Calculated properties

YSc2AlN4 [R-3m, No. 166], -1.6% biaxial strain in the (10-10) plane | PET-OMat-S (machine-learned potential) | energy relative to the unstrained cell: 7.531 meV/atom | mean in-plane stress, positive in tension: -6.689 GPa
Mg2Cd2Zn2Se3S3 [P1, No. 1] | r2SCAN | electron effective mass: 0.18 electron masses
PdAu [Pmma] | LAK | density of states within about 0.2 eV of the Fermi level: 0.564 states/eV per atom | mean Fermi velocity: 4.534 10⁵ m/s
HfCo2Cu [P4/mmm], on the lattice of HfRh2Cu | optPBE-vdW | computed band gap: 0.00 eV
Lu2S2BrI [Pmm2, No. 25] | PET-OMat-S+D3(BJ) (machine-learned potential) | shear modulus (Hill average): 20.12 GPa | Young's modulus (Hill average): 49.14 GPa | Poisson's ratio (Hill average): 0.221
W3TiN4 [Pm, No. 6] | r2SCAN | formation energy: -0.54 eV per atom
Sr4OSe3 [R-3m, No. 166] | optPBE-vdW | volume: 27.5 Å³ per atom
BaCaAg2P2 [P-3m1, No. 164] | HSE06 | computed band gap: 0.58 eV
Ca2MgN2 [C2/m], -1% biaxial strain in the (001) plane | r²SCANh | computed smallest direct gap: 1.276 eV
IrNiSi4 [P4/mmm, No. 123] | HSE06 | formation energy: -0.51 eV per atom
CsGaH2 [Cmcm, No. 63] | PBEsol on HSE06 bands + spin-orbit coupling | electron mobility at 300 K (mean over directions): 112.1 cm²/(V s) | hole mobility at 300 K (mean over directions): 36.98 cm²/(V s)
OsPt2 [P-3m1, No. 164] | PBEsol | density of states within about 0.2 eV of the Fermi level: 1.102 states/eV per atom | mean Fermi velocity: 4.693 10⁵ m/s | Drude plasma energy (mean over directions): 7.682 eV | Drude plasma energy (in the basal plane): 8.156 eV | Drude plasma energy (along c): 6.634 eV | resistivity times mean free path, ρλ (mean over directions): 4.975 10⁻¹⁶ Ω m²